DFT results

## otherwise bare In<sub>2</sub>O<sub>3</sub>(111) slab in the bixbyite structure carrying 0.6 adsorbed HF per nm², 1.78 nm² supercell
r2SCAN+rVV10 results
remark: from a provisional projection
mean F-In ICOHP (added F bonded to 2 In): -2.83 eV
mean F-In bond order ICOBI (added F bonded to 2 In): 0.30